DFT results

a-La2O3/a-HfO2 interface with a nearby oxygen vacancy, 5.4 Å from interface 1 in a-HfO2, coordinated by 3 Hf
functional: HSE06 hybrid DFT
remark: one site in one model; a metastable level; the glass itself may hold the carrier; not converged with the cell's size; a lower structure may be missing; this method missed its lab check; includes rebonding
vertical level above valence band of amorphous La2O3 (charge +1 to +2): 2.33 eV
relaxation energy after the vertical transition (charge +1 to +2): 1.83 eV
mass-weighted displacement ΔQ between the charge states (+2/+1): 11.3 amu^½ Å

a-La2O3/a-SiO2 interface with a nearby oxygen vacancy, 6.1 Å from interface 1 in a-La2O3, coordinated by 4 La
functional: HSE06 hybrid DFT
remark: one site in one model; a nearby site is lower; a lower state of another sort isn't counted; includes a wider rearrangement of the stack; not converged with the cell's size; a lower structure may be missing; this method missed its lab check
vertical level above valence band of amorphous La2O3 (charge +2 to +1): 4.09 eV
relaxation energy after the vertical transition (charge +2 to +1): 0.82 eV
vertical level above valence band of amorphous La2O3 (charge +1 to +2): 2.35 eV
relaxation energy after the vertical transition (charge +1 to +2): 0.92 eV
mass-weighted displacement ΔQ between the charge states (+2/+1): 5.8 amu^½ Å